DFT results

Q: What does DFT-r2SCAN give for a (001)-oriented surface of Ag$_3$Sc in Pmmn?
A: The specific surface energy is 1.12 J/m2.

Q: What does DFT-r2SCAN give for LiPu4Ir3 in Im-3m?
A: The D$_{calc}$ is 15.66 g/cm³, the E$_{hull}$ (compound itself excluded from the hull) is 110 meV per atom, the atomization energy per atom is 4.97 eV/atom and the electronic DOS g(E$_F$) is 0.46 per eV per atom.